Relaxed structures from a DFT study of Ag substituting for Cu at the (211) twin boundary in θ-CuAl2

They can include metastable forms and reference structures, such as a clean host or a free molecule. Learned potentials proposed many of the starting structures, and made any amorphous part.

A periodic cell (AgAl96Cu47), relaxed in r2SCAN with the first 24 atoms held:
144
Lattice="6.8402 -4.8015 0 1.689 9.603 0 0 0 28.1067" pbc="T T T"
Cu 1.464 2.077 0.713
Cu 2.308 6.878 0.713
Al 4.456 -0.753 1.02
Al 5.3 4.048 1.02
Al 5.98 -3.622 1.318
Al 6.825 1.18 1.318
Al 1.536 -0.371 1.495
Al 2.381 4.43 1.495
Al 3.8 1.877 1.702
Al 4.644 6.678 1.702
Cu 6.787 -1.255 1.821
Cu 7.631 3.546 1.821
Cu 1.587 2.341 26.371
Cu 2.431 7.142 26.371
Al 5.429 0.671 26.752
Al 6.273 5.473 26.752
Al 0.71 0.084 27.033
Al 1.554 4.885 27.033
Al 2.979 -1.721 27.088
Al 3.823 3.08 27.088
Al 6.177 -1.979 27.387
Al 7.022 2.823 27.387
Cu 3.087 0.707 27.653
Cu 3.932 5.509 27.653
Cu 5.324 0.292 3.053
Cu 6.168 5.094 3.054
Al 1.452 2.049 3.261
Al 2.298 6.852 3.262
Al 5.307 -2.193 3.703
Al 3.003 -0.577 3.672
Al 6.152 2.61 3.704
Al 3.847 4.225 3.672
Al 7.632 -0.092 4.001
Al 8.477 4.71 4.002
Cu 3.801 1.753 4.233
Cu 4.646 6.555 4.236
Cu 2.29 3.21 5.394
Cu 3.135 8.013 5.396
Al 5.293 0.219 5.604
Al 6.14 5.021 5.605
Al 6.793 -2.437 5.921
Al 7.639 2.365 5.922
Al 2.305 0.744 6.05
Al 3.147 5.546 6.049
Al 3.803 -1.898 6.34
Al 4.646 2.902 6.337
Cu 7.637 -0.113 6.549
Cu 8.483 4.691 6.552
Cu 5.295 -3.441 7.721
Cu 6.139 1.36 7.716
Al 2.286 3.141 7.943
Al 3.133 7.944 7.947
Al 6.123 -1.115 8.338
Al 3.793 0.502 8.276
Al 6.967 3.685 8.334
Al 4.637 5.304 8.275
Al 0.802 1.012 8.681
Al 1.649 5.809 8.672
Cu 3.786 -1.965 8.885
Cu 4.628 2.835 8.879
Cu 2.298 -0.52 10.089
Cu 3.138 4.275 10.083
Al 6.12 1.299 10.236
Al 5.283 -3.478 10.252
Al 0.8 3.409 10.534
Al 1.661 8.21 10.514
Al 3.162 1.805 10.722
Al 4.016 6.606 10.725
Al 4.623 -0.791 11.018
Al 5.461 4.017 10.996
Cu 0.794 0.935 11.232
Cu 1.637 5.716 11.226
Cu 6.956 2.481 12.229
Cu 6.11 -2.313 12.301
Al 2.286 -0.621 12.669
Al 3.088 4.124 12.671
Al 7.761 4.776 12.88
Al 6.994 -0.054 12.978
Al 4.706 1.726 12.98
Al 5.544 6.556 13.011
Al 2.452 6.796 13.249
Al 1.508 1.979 13.327
Cu 4.625 -0.696 13.591
Cu 5.4 4.129 13.55
Cu 6.259 -2.079 14.756
Ag 7.08 2.689 14.769
Al 3.25 0.754 15.063
Al 4.097 5.564 15.081
Al 2.703 8.396 15.33
Al 1.745 3.607 15.383
Al 7.028 5.242 15.531
Al 6.163 0.287 15.602
Al 3.925 -1.864 15.765
Al 4.679 2.917 15.783
Cu 0.922 1.236 15.88
Cu 1.813 6.024 15.97
Cu 2.394 -0.285 17.132
Cu 3.244 4.505 17.147
Al 6.263 -2.063 17.333
Al 7.109 2.746 17.42
Al 5.572 5.369 17.736
Al 4.703 0.584 17.76
Al 2.393 2.187 17.779
Al 3.254 7 17.802
Al 0.074 0.089 18.072
Al 0.917 4.869 18.103
Cu 3.91 -1.756 18.306
Cu 4.747 3.047 18.325
Cu 5.417 -3.207 19.478
Cu 6.251 1.583 19.498
Al 2.408 -0.218 19.681
Al 3.257 4.583 19.698
Al 0.914 2.441 20.006
Al 1.754 7.241 20.017
Al 5.396 -0.746 20.133
Al 6.247 4.062 20.132
Al 3.897 1.899 20.432
Al 4.75 6.706 20.421
Cu 0.067 0.118 20.634
Cu 0.911 4.914 20.645
Cu 2.408 3.443 21.809
Cu 3.253 8.249 21.802
Al 5.416 -3.133 22.03
Al 6.26 1.668 22.04
Al 3.91 -0.497 22.367
Al 1.578 1.118 22.422
Al 4.754 4.304 22.367
Al 2.423 5.921 22.425
Al 6.901 -1.004 22.771
Al 7.747 3.802 22.766
Cu 3.915 1.973 22.974
Cu 4.759 6.776 22.968
Cu 5.402 0.534 24.177
Cu 6.247 5.337 24.175
Al 2.418 3.503 24.334
Al 3.261 8.305 24.33
Al 6.895 -3.393 24.611
Al 7.74 1.41 24.612
Al 4.528 -1.794 24.821
Al 5.373 3.009 24.823
Al 3.072 0.802 25.095
Al 3.917 5.606 25.093
Cu 6.908 -0.911 25.316
Cu 7.752 3.892 25.315

A periodic cell (AgAl96Cu47), relaxed in r2SCAN with the first 24 atoms held:
144
Lattice="6.8402 -4.8015 0 1.689 9.603 0 0 0 28.1067" pbc="T T T"
Cu 1.464 2.077 0.713
Cu 2.308 6.878 0.713
Al 4.456 -0.753 1.02
Al 5.3 4.048 1.02
Al 5.98 -3.622 1.318
Al 6.825 1.18 1.318
Al 1.536 -0.371 1.495
Al 2.381 4.43 1.495
Al 3.8 1.877 1.702
Al 4.644 6.678 1.702
Cu 6.787 -1.255 1.821
Cu 7.631 3.546 1.821
Cu 1.587 2.341 26.371
Cu 2.431 7.142 26.371
Al 5.429 0.671 26.752
Al 6.273 5.473 26.752
Al 0.71 0.084 27.033
Al 1.554 4.885 27.033
Al 2.979 -1.721 27.088
Al 3.823 3.08 27.088
Al 6.177 -1.979 27.387
Al 7.022 2.823 27.387
Cu 3.087 0.707 27.653
Cu 3.932 5.509 27.653
Cu 5.324 0.291 3.055
Cu 6.168 5.092 3.055
Al 1.453 2.05 3.262
Al 2.296 6.851 3.262
Al 5.307 -2.193 3.705
Al 3.002 -0.578 3.673
Al 6.152 2.608 3.706
Al 3.846 4.223 3.673
Al 7.632 -0.093 4.004
Al 8.477 4.708 4.003
Cu 3.802 1.752 4.235
Cu 4.645 6.553 4.235
Cu 2.289 3.208 5.397
Cu 3.134 8.009 5.397
Al 5.293 0.217 5.606
Al 6.138 5.017 5.606
Al 6.794 -2.441 5.923
Al 7.637 2.36 5.925
Al 2.304 0.742 6.049
Al 3.147 5.543 6.052
Al 3.802 -1.904 6.34
Al 4.646 2.9 6.342
Cu 7.636 -0.115 6.555
Cu 8.482 4.686 6.554
Cu 5.295 -3.448 7.721
Cu 6.136 1.356 7.723
Al 3.131 7.939 7.946
Al 2.287 3.139 7.95
Al 6.122 -1.122 8.339
Al 3.791 0.496 8.275
Al 6.965 3.682 8.339
Al 4.635 5.3 8.279
Al 0.805 1.006 8.68
Al 1.645 5.811 8.679
Cu 3.785 -1.976 8.882
Cu 4.628 2.835 8.886
Cu 2.297 -0.532 10.082
Cu 3.139 4.276 10.094
Al 5.287 -3.494 10.254
Al 6.121 1.314 10.253
Al 0.804 3.401 10.529
Al 1.644 8.204 10.534
Al 3.169 1.797 10.719
Al 4.012 6.602 10.734
Al 4.631 -0.803 10.995
Al 5.474 4.008 11.012
Cu 0.794 0.91 11.235
Cu 1.625 5.725 11.224
Cu 6.125 -2.333 12.296
Cu 6.95 2.475 12.304
Al 2.262 -0.682 12.662
Al 3.14 4.193 12.664
Al 6.957 -0.058 12.939
Al 4.704 1.744 12.997
Al 7.867 4.726 12.99
Al 5.579 6.521 12.988
Al 1.6 2.035 13.236
Al 2.349 6.775 13.296
Cu 4.581 -0.698 13.54
Cu 5.466 4.105 13.582
Cu 6.197 -1.961 14.73
Cu 7.096 2.727 14.755
Al 3.328 0.741 15.068
Al 4.068 5.573 15.052
Al 1.759 3.706 15.273
Al 2.646 8.309 15.366
Al 6.175 0.409 15.547
Al 6.899 5.154 15.511
Al 3.895 -1.877 15.752
Ag 0.887 1.236 15.799
Al 4.755 2.942 15.751
Cu 1.744 6.068 15.919
Cu 2.403 -0.307 17.142
Cu 3.219 4.509 17.105
Al 6.204 -1.994 17.346
Al 7.084 2.763 17.327
Al 4.705 0.582 17.742
Al 2.413 2.213 17.812
Al 5.544 5.383 17.751
Al 3.232 6.985 17.803
Al 0.051 0.055 18.121
Al 0.912 4.895 18.079
Cu 3.893 -1.758 18.316
Cu 4.747 3.057 18.302
Cu 5.412 -3.203 19.478
Cu 6.252 1.6 19.474
Al 2.407 -0.209 19.69
Al 3.247 4.59 19.674
Al 0.903 2.446 20.003
Al 1.746 7.249 20.013
Al 5.395 -0.736 20.127
Al 6.237 4.066 20.126
Al 3.901 1.909 20.422
Al 4.742 6.704 20.427
Cu 0.06 0.122 20.648
Cu 0.905 4.922 20.631
Cu 2.406 3.451 21.798
Cu 3.252 8.251 21.805
Al 5.411 -3.129 22.033
Al 6.257 1.671 22.027
Al 3.908 -0.494 22.366
Al 1.577 1.126 22.42
Al 4.752 4.308 22.365
Al 2.418 5.924 22.419
Al 6.901 -0.996 22.764
Al 7.742 3.801 22.769
Cu 3.913 1.977 22.967
Cu 4.757 6.777 22.971
Cu 5.402 0.538 24.174
Cu 6.246 5.338 24.176
Al 2.415 3.505 24.329
Al 3.261 8.306 24.332
Al 6.895 -3.391 24.611
Al 7.741 1.409 24.61
Al 4.527 -1.791 24.821
Al 5.371 3.011 24.82
Al 3.072 0.806 25.092
Al 3.915 5.605 25.093
Cu 6.907 -0.91 25.314
Cu 7.752 3.892 25.315

A periodic cell (AgAl96Cu47), relaxed in r2SCAN with the first 24 atoms held:
144
Lattice="6.8402 -4.8015 0 1.689 9.603 0 0 0 28.1067" pbc="T T T"
Cu 1.464 2.077 0.713
Cu 2.308 6.878 0.713
Al 4.456 -0.753 1.02
Al 5.3 4.048 1.02
Al 5.98 -3.622 1.318
Al 6.825 1.18 1.318
Al 1.536 -0.371 1.495
Al 2.381 4.43 1.495
Al 3.8 1.877 1.702
Al 4.644 6.678 1.702
Cu 6.787 -1.255 1.821
Cu 7.631 3.546 1.821
Cu 1.587 2.341 26.371
Cu 2.431 7.142 26.371
Al 5.429 0.671 26.752
Al 6.273 5.473 26.752
Al 0.71 0.084 27.033
Al 1.554 4.885 27.033
Al 2.979 -1.721 27.088
Al 3.823 3.08 27.088
Al 6.177 -1.979 27.387
Al 7.022 2.823 27.387
Cu 3.087 0.707 27.653
Cu 3.932 5.509 27.653
Cu 5.321 0.287 3.053
Cu 6.166 5.089 3.054
Al 1.448 2.041 3.259
Al 2.293 6.845 3.261
Al 5.304 -2.199 3.704
Al 2.998 -0.588 3.675
Al 6.148 2.603 3.703
Al 3.844 4.214 3.672
Al 7.629 -0.101 4.001
Al 8.473 4.701 4.005
Cu 3.796 1.742 4.232
Cu 4.642 6.544 4.235
Cu 2.281 3.195 5.391
Cu 3.128 7.996 5.399
Al 5.286 0.199 5.599
Al 6.132 5.005 5.604
Al 6.786 -2.461 5.924
Al 7.631 2.342 5.92
Al 2.292 0.728 6.046
Al 3.139 5.53 6.045
Al 3.795 -1.918 6.344
Al 4.639 2.883 6.333
Cu 7.627 -0.135 6.548
Cu 8.471 4.667 6.555
Cu 5.285 -3.464 7.725
Cu 6.129 1.328 7.714
Al 2.267 3.112 7.939
Al 3.122 7.92 7.951
Al 6.114 -1.143 8.343
Al 3.774 0.467 8.266
Al 6.956 3.657 8.331
Al 4.627 5.28 8.272
Al 0.788 0.985 8.688
Al 1.635 5.788 8.674
Cu 3.775 -1.991 8.891
Cu 4.61 2.795 8.86
Cu 2.28 -0.557 10.095
Cu 3.122 4.252 10.064
Al 6.124 1.274 10.244
Al 5.27 -3.509 10.268
Al 0.778 3.378 10.544
Al 1.628 8.18 10.534
Al 3.118 1.778 10.679
Al 4.008 6.571 10.739
Al 5.486 3.952 10.91
Al 4.623 -0.824 11.021
Cu 0.77 0.892 11.242
Cu 1.632 5.705 11.232
Cu 6.094 -2.374 12.332
Cu 6.957 2.429 12.31
Al 2.993 4.075 12.607
Al 2.278 -0.651 12.674
Al 4.669 1.628 12.869
Al 6.983 -0.102 12.961
Al 7.937 4.671 13.034
Al 5.518 6.628 13.046
Al 1.496 1.954 13.347
Al 2.361 6.762 13.333
Cu 4.621 -0.697 13.615
Ag 5.381 4.104 13.573
Cu 6.264 -2.043 14.783
Cu 7.143 2.76 14.81
Al 3.275 0.791 15.077
Al 4.088 5.654 15.16
Al 1.764 3.648 15.366
Al 2.622 8.436 15.381
Al 6.194 0.407 15.55
Al 7.084 5.212 15.616
Al 3.938 -1.833 15.787
Al 4.764 2.908 15.848
Cu 0.952 1.292 15.895
Cu 1.773 6.074 15.914
Cu 2.405 -0.256 17.131
Cu 3.235 4.538 17.15
Al 6.275 -2.015 17.338
Al 7.125 2.791 17.358
Al 4.728 0.607 17.75
Al 2.414 2.223 17.782
Al 5.558 5.41 17.756
Al 3.255 7.032 17.789
Al 0.1 0.128 18.087
Al 0.924 4.92 18.09
Cu 3.919 -1.718 18.318
Cu 4.76 3.082 18.34
Cu 5.428 -3.176 19.477
Cu 6.272 1.621 19.488
Al 2.423 -0.188 19.689
Al 3.26 4.616 19.698
Al 0.925 2.469 20.006
Al 1.766 7.269 20.01
Al 5.41 -0.712 20.136
Al 6.257 4.093 20.138
Al 3.911 1.926 20.43
Al 4.759 6.734 20.425
Cu 0.076 0.143 20.635
Cu 0.919 4.941 20.642
Cu 2.417 3.467 21.808
Cu 3.261 8.271 21.804
Al 5.422 -3.114 22.033
Al 6.269 1.687 22.039
Al 3.916 -0.479 22.368
Al 1.585 1.141 22.421
Al 4.762 4.323 22.368
Al 2.432 5.942 22.423
Al 6.909 -0.985 22.768
Al 7.754 3.82 22.765
Cu 3.922 1.991 22.972
Cu 4.766 6.793 22.971
Cu 5.407 0.546 24.177
Cu 6.252 5.349 24.176
Al 2.42 3.511 24.336
Al 3.265 8.314 24.335
Al 6.899 -3.386 24.611
Al 7.743 1.416 24.61
Al 4.531 -1.782 24.823
Al 5.376 3.02 24.824
Al 3.076 0.812 25.092
Al 3.92 5.615 25.091
Cu 6.91 -0.905 25.315
Cu 7.754 3.897 25.315

A periodic cell (AgAl96Cu47), relaxed in r2SCAN with the first 24 atoms held:
144
Lattice="6.8402 -4.8015 0 1.689 9.603 0 0 0 28.1067" pbc="T T T"
Cu 1.464 2.077 0.713
Cu 2.308 6.878 0.713
Al 4.456 -0.753 1.02
Al 5.3 4.048 1.02
Al 5.98 -3.622 1.318
Al 6.825 1.18 1.318
Al 1.536 -0.371 1.495
Al 2.381 4.43 1.495
Al 3.8 1.877 1.702
Al 4.644 6.678 1.702
Cu 6.787 -1.255 1.821
Cu 7.631 3.546 1.821
Cu 1.587 2.341 26.371
Cu 2.431 7.142 26.371
Al 5.429 0.671 26.752
Al 6.273 5.473 26.752
Al 0.71 0.084 27.033
Al 1.554 4.885 27.033
Al 2.979 -1.721 27.088
Al 3.823 3.08 27.088
Al 6.177 -1.979 27.387
Al 7.022 2.823 27.387
Cu 3.087 0.707 27.653
Cu 3.932 5.509 27.653
Cu 5.326 0.29 3.054
Cu 6.17 5.091 3.055
Al 1.453 2.045 3.26
Al 2.298 6.85 3.262
Al 5.308 -2.196 3.704
Al 3.004 -0.583 3.672
Al 6.155 2.607 3.704
Al 3.849 4.22 3.671
Al 7.637 -0.098 4
Al 8.48 4.704 4.004
Cu 3.804 1.747 4.232
Cu 4.648 6.55 4.236
Cu 2.293 3.2 5.391
Cu 3.139 8.006 5.399
Al 5.297 0.206 5.599
Al 6.145 5.015 5.606
Al 6.797 -2.449 5.92
Al 7.646 2.357 5.918
Al 3.152 5.537 6.049
Al 2.31 0.736 6.051
Al 3.808 -1.91 6.344
Al 4.648 2.895 6.336
Cu 7.645 -0.126 6.546
Cu 8.488 4.682 6.558
Cu 5.302 -3.454 7.726
Cu 6.145 1.35 7.695
Al 2.29 3.123 7.941
Al 3.144 7.933 7.949
Al 6.128 -1.129 8.335
Al 3.799 0.487 8.278
Al 6.969 3.672 8.341
Al 4.641 5.292 8.276
Al 0.81 0.995 8.694
Al 1.659 5.8 8.673
Cu 3.792 -1.983 8.89
Cu 4.636 2.822 8.879
Cu 2.314 -0.534 10.1
Cu 3.133 4.25 10.078
Al 6.12 1.234 10.179
Al 5.298 -3.498 10.263
Al 0.798 3.381 10.533
Al 1.69 8.21 10.495
Al 3.172 1.788 10.72
Al 4.025 6.596 10.741
Al 4.631 -0.815 11.033
Al 5.428 4.063 10.989
Cu 1.671 5.686 11.236
Cu 0.798 0.903 11.261
Cu 6.112 -2.344 12.314
Ag 6.912 2.44 12.347
Al 2.289 -0.646 12.692
Al 3.121 4.154 12.681
Al 7.081 -0.189 13.034
Al 5.556 6.542 13.048
Al 4.553 1.741 13.082
Al 7.874 4.803 13.075
Al 1.541 1.99 13.348
Al 2.46 6.777 13.341
Cu 4.627 -0.69 13.608
Cu 5.425 4.133 13.641
Cu 6.215 -2.096 14.774
Cu 7.086 2.809 14.876
Al 3.233 0.747 15.123
Al 4.093 5.574 15.122
Al 1.674 3.631 15.436
Al 2.581 8.43 15.389
Al 6.153 0.405 15.534
Al 6.991 5.204 15.614
Al 3.896 -1.864 15.78
Al 4.729 2.937 15.787
Cu 0.905 1.263 15.897
Cu 1.751 6.071 15.888
Cu 2.366 -0.281 17.145
Cu 3.206 4.523 17.139
Al 6.236 -2.032 17.335
Al 7.089 2.774 17.37
Al 4.703 0.587 17.74
Al 2.385 2.201 17.79
Al 5.519 5.396 17.78
Al 3.221 7.008 17.788
Al 0.063 0.113 18.095
Al 0.898 4.906 18.081
Cu 3.893 -1.735 18.319
Cu 4.729 3.06 18.321
Cu 5.404 -3.189 19.485
Cu 6.245 1.603 19.479
Al 2.399 -0.201 19.694
Al 3.237 4.598 19.69
Al 0.899 2.455 20.01
Al 1.742 7.258 20.01
Al 5.385 -0.726 20.136
Al 6.235 4.071 20.134
Al 3.89 1.914 20.429
Al 4.735 6.715 20.426
Cu 0.054 0.129 20.641
Cu 0.898 4.928 20.636
Cu 2.399 3.457 21.805
Cu 3.244 8.257 21.804
Al 5.408 -3.123 22.035
Al 6.251 1.677 22.032
Al 3.901 -0.488 22.371
Al 1.571 1.129 22.421
Al 4.746 4.312 22.368
Al 2.415 5.93 22.42
Al 6.895 -0.993 22.768
Al 7.739 3.808 22.768
Cu 3.909 1.982 22.972
Cu 4.753 6.782 22.97
Cu 5.399 0.541 24.177
Cu 6.243 5.342 24.176
Al 2.413 3.508 24.332
Al 3.257 8.309 24.332
Al 6.892 -3.389 24.613
Al 7.737 1.412 24.612
Al 4.526 -1.789 24.821
Al 5.37 3.014 24.821
Al 3.069 0.806 25.092
Al 3.914 5.609 25.093
Cu 6.905 -0.908 25.315
Cu 7.75 3.894 25.316

A periodic cell (AgAl96Cu47), relaxed in r2SCAN with the first 24 atoms held:
144
Lattice="6.8402 -4.8015 0 1.689 9.603 0 0 0 28.1067" pbc="T T T"
Cu 1.464 2.077 0.713
Cu 2.308 6.878 0.713
Al 4.456 -0.753 1.02
Al 5.3 4.048 1.02
Al 5.98 -3.622 1.318
Al 6.825 1.18 1.318
Al 1.536 -0.371 1.495
Al 2.381 4.43 1.495
Al 3.8 1.877 1.702
Al 4.644 6.678 1.702
Cu 6.787 -1.255 1.821
Cu 7.631 3.546 1.821
Cu 1.587 2.341 26.371
Cu 2.431 7.142 26.371
Al 5.429 0.671 26.752
Al 6.273 5.473 26.752
Al 0.71 0.084 27.033
Al 1.554 4.885 27.033
Al 2.979 -1.721 27.088
Al 3.823 3.08 27.088
Al 6.177 -1.979 27.387
Al 7.022 2.823 27.387
Cu 3.087 0.707 27.653
Cu 3.932 5.509 27.653
Cu 5.325 0.29 3.056
Cu 6.17 5.091 3.054
Al 1.455 2.049 3.261
Al 2.298 6.848 3.26
Al 5.311 -2.194 3.706
Al 3.005 -0.581 3.669
Al 6.155 2.606 3.705
Al 3.849 4.22 3.672
Al 7.637 -0.096 4.002
Al 8.481 4.704 3.999
Cu 3.805 1.751 4.235
Cu 4.649 6.549 4.231
Cu 2.295 3.206 5.399
Cu 3.14 8.002 5.391
Al 5.302 0.217 5.607
Al 6.141 5.013 5.603
Al 6.803 -2.445 5.922
Al 7.641 2.355 5.922
Al 2.311 0.735 6.043
Al 3.157 5.54 6.052
Al 3.812 -1.909 6.331
Al 4.65 2.898 6.346
Cu 8.483 4.673 6.543
Cu 7.646 -0.114 6.552
Cu 5.303 -3.453 7.718
Cu 6.147 1.354 7.724
Al 3.141 7.921 7.94
Al 2.297 3.145 7.96
Al 6.134 -1.124 8.33
Al 3.804 0.499 8.269
Al 6.972 3.683 8.34
Al 4.641 5.298 8.287
Al 0.827 1.002 8.613
Al 1.655 5.798 8.693
Cu 3.803 -1.974 8.868
Cu 4.643 2.837 8.887
Cu 2.34 -0.576 10.068
Cu 3.152 4.274 10.113
Al 5.227 -3.464 10.26
Al 6.15 1.322 10.264
Al 0.778 3.49 10.537
Al 1.64 8.13 10.515
Al 3.274 1.809 10.743
Al 4.041 6.59 10.763
Al 4.635 -0.775 11.033
Al 5.484 4.007 11.041
Ag 0.811 0.923 11.269
Cu 1.657 5.723 11.279
Cu 6.956 2.47 12.331
Cu 6.083 -2.268 12.352
Al 3.116 4.136 12.707
Al 2.308 -0.726 12.758
Al 7.013 -0.056 13.031
Al 4.722 1.737 13.073
Al 7.818 4.694 13.076
Al 5.58 6.523 13.064
Al 1.531 2.027 13.436
Al 2.355 6.781 13.367
Cu 4.621 -0.685 13.63
Cu 5.44 4.106 13.622
Cu 6.214 -2.076 14.805
Cu 7.06 2.729 14.789
Al 3.245 0.757 15.113
Al 4.075 5.565 15.099
Al 2.554 8.43 15.405
Al 1.667 3.65 15.459
Al 6.138 0.39 15.58
Al 6.991 5.182 15.599
Al 3.883 -1.873 15.783
Al 4.729 2.94 15.786
Cu 0.904 1.263 15.909
Cu 1.745 6.074 15.901
Cu 2.365 -0.281 17.144
Cu 3.211 4.525 17.142
Al 7.075 2.764 17.342
Al 6.234 -2.034 17.35
Al 4.686 0.59 17.764
Al 2.381 2.202 17.799
Al 5.525 5.391 17.77
Al 3.222 7.007 17.788
Al 0.054 0.099 18.09
Al 0.898 4.909 18.092
Cu 3.887 -1.741 18.322
Cu 4.731 3.061 18.323
Cu 5.402 -3.197 19.484
Cu 6.246 1.607 19.485
Al 2.395 -0.205 19.693
Al 3.238 4.598 19.692
Al 0.897 2.453 20.014
Al 1.742 7.255 20.011
Al 5.388 -0.731 20.135
Al 6.232 4.071 20.138
Al 3.89 1.913 20.43
Al 4.735 6.713 20.43
Cu 0.054 0.125 20.64
Cu 0.898 4.929 20.639
Cu 2.399 3.456 21.807
Cu 3.245 8.256 21.805
Al 5.408 -3.126 22.035
Al 6.252 1.678 22.036
Al 3.901 -0.489 22.37
Al 1.572 1.128 22.42
Al 4.745 4.312 22.372
Al 2.416 5.93 22.422
Al 6.895 -0.993 22.769
Al 7.74 3.807 22.769
Cu 3.908 1.981 22.973
Cu 4.754 6.782 22.972
Cu 5.399 0.54 24.176
Cu 6.244 5.342 24.177
Al 2.413 3.508 24.333
Al 3.257 8.309 24.332
Al 6.894 -3.39 24.612
Al 7.737 1.412 24.612
Al 4.526 -1.788 24.821
Al 5.37 3.013 24.822
Al 3.07 0.806 25.093
Al 3.914 5.607 25.093
Cu 6.905 -0.908 25.316
Cu 7.75 3.894 25.316

A periodic cell (AgAl96Cu47), relaxed in r2SCAN with the first 24 atoms held:
144
Lattice="6.8402 -4.8015 0 1.689 9.603 0 0 0 28.1067" pbc="T T T"
Cu 1.464 2.077 0.713
Cu 2.308 6.878 0.713
Al 4.456 -0.753 1.02
Al 5.3 4.048 1.02
Al 5.98 -3.622 1.318
Al 6.825 1.18 1.318
Al 1.536 -0.371 1.495
Al 2.381 4.43 1.495
Al 3.8 1.877 1.702
Al 4.644 6.678 1.702
Cu 6.787 -1.255 1.821
Cu 7.631 3.546 1.821
Cu 1.587 2.341 26.371
Cu 2.431 7.142 26.371
Al 5.429 0.671 26.752
Al 6.273 5.473 26.752
Al 0.71 0.084 27.033
Al 1.554 4.885 27.033
Al 2.979 -1.721 27.088
Al 3.823 3.08 27.088
Al 6.177 -1.979 27.387
Al 7.022 2.823 27.387
Cu 3.087 0.707 27.653
Cu 3.932 5.509 27.653
Cu 5.324 0.292 3.054
Cu 6.168 5.093 3.054
Al 1.452 2.049 3.261
Al 2.297 6.851 3.262
Al 5.307 -2.193 3.704
Al 3.003 -0.579 3.672
Al 6.152 2.609 3.704
Al 3.847 4.224 3.672
Al 7.632 -0.094 4.002
Al 8.477 4.708 4.002
Cu 3.801 1.752 4.234
Cu 4.646 6.554 4.234
Cu 2.289 3.208 5.394
Cu 3.134 8.01 5.395
Al 5.293 0.217 5.604
Al 6.139 5.018 5.604
Al 6.795 -2.441 5.92
Al 7.639 2.361 5.92
Al 2.304 0.742 6.048
Al 3.149 5.543 6.048
Al 3.802 -1.902 6.338
Al 4.646 2.901 6.339
Cu 7.638 -0.115 6.551
Cu 8.482 4.686 6.55
Cu 5.295 -3.445 7.716
Cu 6.138 1.357 7.715
Al 2.287 3.14 7.946
Al 3.134 7.941 7.945
Al 6.122 -1.119 8.335
Al 3.793 0.499 8.274
Al 6.965 3.683 8.334
Al 4.638 5.3 8.275
Al 0.805 1.007 8.674
Al 1.647 5.81 8.674
Cu 3.786 -1.971 8.88
Cu 4.628 2.831 8.881
Cu 2.301 -0.529 10.085
Cu 3.141 4.274 10.089
Al 5.288 -3.489 10.244
Al 6.126 1.311 10.242
Al 0.807 3.401 10.522
Al 1.65 8.205 10.522
Al 3.174 1.797 10.73
Al 4.012 6.603 10.725
Al 4.633 -0.798 11.001
Al 5.473 4.01 10.996
Cu 0.796 0.916 11.223
Cu 1.633 5.724 11.221
Cu 6.127 -2.329 12.285
Cu 6.951 2.478 12.281
Al 2.276 -0.667 12.666
Al 3.103 4.145 12.664
Al 6.981 -0.064 12.938
Al 4.718 1.729 12.999
Al 7.843 4.732 12.953
Al 5.591 6.535 12.972
Al 1.534 1.97 13.29
Al 2.351 6.807 13.284
Cu 4.616 -0.699 13.567
Cu 5.452 4.106 13.552
Cu 6.211 -2.093 14.736
Cu 7.084 2.767 14.726
Al 3.242 0.756 15.041
Al 4.083 5.596 14.962
Al 1.656 3.636 15.276
Al 2.579 8.441 15.332
Al 6.146 0.377 15.508
Al 7 5.184 15.517
Al 3.892 -1.879 15.735
Al 4.789 2.892 15.71
Cu 1.719 6.098 15.817
Cu 0.915 1.27 15.855
Cu 2.389 -0.279 17.086
Ag 3.211 4.521 17.105
Al 6.238 -2.052 17.298
Al 7.098 2.769 17.309
Al 4.72 0.577 17.727
Al 5.627 5.397 17.748
Al 2.369 2.125 17.801
Al 3.213 7.085 17.773
Al 0.073 0.107 18.062
Al 7.658 0.1 18.089
Cu 3.903 -1.742 18.291
Cu 4.782 3.025 18.326
Cu 5.419 -3.193 19.479
Cu 6.263 1.604 19.494
Al 2.401 -0.214 19.666
Al 3.272 4.589 19.759
Al 0.905 2.453 20.009
Al 1.76 7.245 20.008
Al 5.396 -0.734 20.119
Al 6.248 4.069 20.139
Al 3.9 1.893 20.428
Al 4.75 6.723 20.414
Cu 0.066 0.12 20.628
Cu 0.909 4.922 20.642
Cu 2.401 3.44 21.814
Cu 3.255 8.257 21.801
Al 5.414 -3.13 22.027
Al 6.26 1.67 22.041
Al 3.912 -0.493 22.363
Al 1.572 1.121 22.421
Al 4.753 4.305 22.373
Al 2.425 5.927 22.421
Al 6.897 -0.999 22.769
Al 7.749 3.806 22.764
Cu 3.914 1.972 22.974
Cu 4.76 6.781 22.966
Cu 5.402 0.536 24.179
Cu 6.246 5.34 24.174
Al 2.417 3.504 24.335
Al 3.262 8.305 24.331
Al 6.896 -3.392 24.612
Al 7.741 1.41 24.611
Al 4.527 -1.792 24.82
Al 5.372 3.01 24.824
Al 3.071 0.802 25.095
Al 3.917 5.608 25.092
Cu 6.908 -0.91 25.315
Cu 7.752 3.893 25.314
